First-principles data

2H-ZnS, from an initial WZ structure / PBE (remark: doubtful: the k-mesh, or the interpolation on it, may be too coarse) / energy relative to the P63mc (form 1) phase 1.85 meV/atom
6H-SiC [P63mc, no. 186], initially P63mc, polymorph 2 / PBE / energy relative to the P63mc (form 1) phase -0.02 meV/atom